Calculated properties

[GGA-PBEsol] Ga4Pd4La3 (space group Immm): density of states within about 0.4 eV of the Fermi level = 0.750 states/eV per atom
[HSE] Zr6FeCu5 (space group Immm): density of states within about 0.4 eV of the Fermi level = 0.719 states/eV per atom
[r²SCAN] BiPd12Y2P (space group I4/mmm): density of states within about 0.4 eV of the Fermi level = 0.452 states/eV per atom
[HSE] PtPdY3La2 (space group P-1), +1.5% biaxial strain in the (001) plane: density of states within about 0.4 eV of the Fermi level = 0.937 states/eV per atom
[LDA] CrTiZr2S8 (space group P-3m1): density of states within about 0.4 eV of the Fermi level = 0.337 states/eV per atom, spin polarisation near the Fermi level = 46.00 %, largest spin moment on one atom = 2.243 μB
[LDA] Ni2Ru5Si2Ge2 (space group P3m1): density of states within about 0.4 eV of the Fermi level = 0.806 states/eV per atom
[GGA-PBEsol] RuTlCsBr6 (space group P4/nmm): density of states within about 0.4 eV of the Fermi level = 0.473 states/eV per atom, spin polarisation near the Fermi level = -69.74 %, largest spin moment on one atom = 1.328 μB, energy relative to the F-43m order = -8.118 meV/atom
[LDA+SOC] pyrite-type iridium(IV) selenide: density of states within about 0.4 eV of the Fermi level = 0.711 states/eV per atom
[HSE] VSc3C2P2 (space group P-3m1): density of states within about 0.4 eV of the Fermi level = 0.309 states/eV per atom
[LDA] WRuO5 (space group C2/c): density of states within about 0.4 eV of the Fermi level = 0.638 states/eV per atom, largest spin moment on one atom = 0.000 μB
[r²SCAN] Sn3GeSi8 (space group Cm), -0.75% uniaxial strain along [001]: density of states within about 0.4 eV of the Fermi level = 0.086 states/eV per atom, energy relative to the unstrained cell = 0.500 meV/atom, uniaxial stress, positive in tension = -0.812 GPa
[WC] HgSn4PbSe6 (space group P2/m), +3% biaxial strain in the (010) plane: density of states within about 0.4 eV of the Fermi level = 0.181 states/eV per atom
[GGA-PBEsol] HfV (space group Pm-3m), spins up-up-down-down: density of states within about 0.4 eV of the Fermi level = 1.307 states/eV per atom, largest spin moment on one atom = 1.590 μB, energy relative to the parallel start = -80.18 meV per V atom
[LDA] AlNi3U2 (space group P6_3/mmc), +0.8% uniaxial strain along [11-20]: density of states within about 0.4 eV of the Fermi level = 1.935 states/eV per atom, spin polarisation near the Fermi level = 10.61 %, largest spin moment on one atom = 0.515 μB
[HSE] Cu4Zr6LuY (space group I4mm): density of states within about 0.4 eV of the Fermi level = 0.679 states/eV per atom
[WC] Al5Ru6Ti (space group Cmmm): density of states within about 0.4 eV of the Fermi level = 0.738 states/eV per atom
[OFR2] SnGe3Si10 (space group R3m), +2% biaxial strain in the (0001) plane: density of states within about 0.4 eV of the Fermi level = 0.069 states/eV per atom
[LDA] In2Sb4N3P3 (space group P3m1), on the lattice of Ga2Sb4N3P3: density of states within about 0.4 eV of the Fermi level = 0.371 states/eV per atom
[GGA-PBEsol] ScAuAl (space group P-62c), -0.8% biaxial strain in the (10-10) plane: density of states within about 0.4 eV of the Fermi level = 0.440 states/eV per atom, mean in-plane stress, positive in tension = -1.486 GPa
[HSE] NiCo2Fe3Mn6 (space group Cm), Cm order with 33% unlike pairs: density of states within about 0.4 eV of the Fermi level = 0.810 states/eV per atom
[GGA-PBEsol] HfTa2Rh3Zn6 (space group Cmm2): density of states within about 0.4 eV of the Fermi level = 0.499 states/eV per atom
[r²SCAN] Co4Pt3Ge4 (space group P3m1): density of states within about 0.4 eV of the Fermi level = 0.528 states/eV per atom, spin polarisation near the Fermi level = -25.59 %, largest spin moment on one atom = 1.735 μB
[PBEsol+SOC] Pt3PdGe8 (space group Pm-3m), on the lattice of PdPt3Sn8 (remark: doubtful): density of states within about 0.4 eV of the Fermi level = 0.512 states/eV per atom
[HSE] La8P4Se2S (space group C2/m), -2.4% uniaxial strain along [010]: density of states within about 0.4 eV of the Fermi level = 0.419 states/eV per atom, energy relative to the unstrained cell = 8.533 meV/atom, uniaxial stress, positive in tension = -4.125 GPa
[GGA-PBEsol] Ni3Pd3GeSi5 (space group P4mm), -2.4% uniaxial strain along [110]: density of states within about 0.4 eV of the Fermi level = 0.300 states/eV per atom, energy relative to the unstrained cell = 6.069 meV/atom, uniaxial stress, positive in tension = -6.118 GPa
[r²SCAN+SOC] TaNb3As4Se4 (space group C2): density of states within about 0.4 eV of the Fermi level = 0.540 states/eV per atom
[GGA-PBEsol] Ru4Zr2HfGe2Si2 (space group Immm): density of states within about 0.4 eV of the Fermi level = 0.623 states/eV per atom, shear modulus (Hill average) = 85.27 GPa, Young's modulus (Hill average) = 224.3 GPa, Poisson's ratio (Hill average) = 0.315, longitudinal speed of sound in a polycrystal = 5.828 km/s, transverse speed of sound in a polycrystal = 3.027 km/s
[vdW-DF2] TaWNb2Si4Sb4 (space group I4mm): density of states within about 0.4 eV of the Fermi level = 0.426 states/eV per atom
[MS0] Sn3Ni8 (space group C2/m): density of states within about 0.4 eV of the Fermi level = 0.927 states/eV per atom
[GGA-PBEsol] Bi2FeO6 (space group Pnnm): density of states within about 0.4 eV of the Fermi level = 0.350 states/eV per atom, spin polarisation near the Fermi level = -19.80 %, largest spin moment on one atom = 1.771 μB
[GGA-PBEsol] Sn3Ca2Sr2GeN4 (space group Pm): density of states within about 0.4 eV of the Fermi level = 0.203 states/eV per atom
[GGA-PBEsol] Fe5Ni7 (space group C2/m) (remark: doubtful): density of states within about 0.4 eV of the Fermi level = 0.944 states/eV per atom